{"formula": "gallium adatom on a single layer of GaSe in vacuum, with no substrate", "xc": "rev-vdW-DF2", "remark": "a carrier spreads over the cell; not checked against measurements", "binding energy of the free neutral atom to the sheet (positive if bound) [eV]": 1.10}